r2SCAN+rVV10 shifted to the HSE06 gap run on CsBrCl [#139] finished: ordinary index no at 589 nm (E ⊥ c) = 1.61, refractive index along the c axis at 589 nm = 2.85
r2SCAN+rVV10 shifted to the HSE06 gap run on HoO(NO3) [#54] finished: na(589 nm) = 1.82, refractive index along the b axis at 589 nm = 1.99, refractive index along the c axis at 589 nm = 1.83
r2SCAN shifted to the HSE06 gap run on BiAuF6 [#92] finished: ordinary index no at 589 nm (E ⊥ c) = 1.75, refractive index along the c axis at 589 nm = 1.86
r2SCAN+U shifted to the HSE06 gap run on Ba3MnSn2O9 [#164] finished: ordinary index no at 589 nm (E ⊥ c) = 2.39, refractive index along the c axis at 589 nm = 2.37